Simulation summary

HSE06 predicts that the (110) surface of orthorhombic IrRh (space group Pmmn) (6.6 Å film) has a density of states N(E) averaged over approximately EF ± 0.2 eV of 0.870 states/eV per atom.
TM gives LaZr2Sn (space group Cmcm) a density of states N(E) averaged over approximately EF ± 0.2 eV of 1.178 states/eV per atom.
PBEsol predicts that monoclinic Mn2Fe3Ni2 (space group C2/m) (remark: not the ground state; doubtful) has a density of states N(E) averaged over approximately EF ± 0.2 eV of 1.382 states/eV per atom, a spin polarization P close to the Fermi level of 0.13 % and a highest spin magnetic moment among all atomic sites of 1.310 Bohr magnetons.
mBEEF predicts that the (100) surface of D022 WNi3 (8.9 Å film) has a density of states N(E) averaged over approximately EF ± 0.2 eV of 0.813 states/eV per atom.
BEEF-vdW predicts that a 2D sheet of monoclinic WMo3ReS10 (space group Cm) (1 layer) has a density of states N(E) averaged over approximately EF ± 0.2 eV of 0.326 states/eV per atom.
r2SCAN predicts that the (110) surface of tetragonal Ni2GaSi (space group P4/mmm) (5.9 Å film) has a density of states N(E) averaged over approximately EF ± 0.2 eV of 0.432 states/eV per atom.
PBEsol gives NiAg2Cu4 (space group I4mm) a density of states N(E) averaged over approximately EF ± 0.2 eV of 0.372 states/eV per atom, a VRH shear modulus G of 39.71 GPa, an E_Hill of 109.7 GPa, an elastic modulus C11 of 200.7 GPa, an elastic modulus C12 of 113.2 GPa and an elastic modulus C13 of 149.8 GPa.
r2SCAN+D4 gives the (100) surface of tetragonal SrAu2ZnGa (space group I-4m2) (6.4 Å film) (remark: doubtful) a density of states N(E) averaged over approximately EF ± 0.2 eV of 0.413 states/eV per atom.